r2SCAN+rVV10 predicts that a surface In atom (bonded to 5 O, and to N of the adsorbate; 1.2 Å below the adsorbate-free surface's top heavy atom) beside intact adsorbed SiMe3(NMe2) on In₂O₃(111) (bixbyite, clean surface) (coverage 0.56 per nm²) has an In-O bond length (min) of 2.13 angstrom, a max. In-O bond distance of 2.23 angstrom and an In–N bond length to the adsorbate of 2.44 angstrom.